Computed values

## BiHgO₃ (R3)
r2SCAN+rVV10 results
modulus of rigidity: 21 GPa
elastic modulus: 59 GPa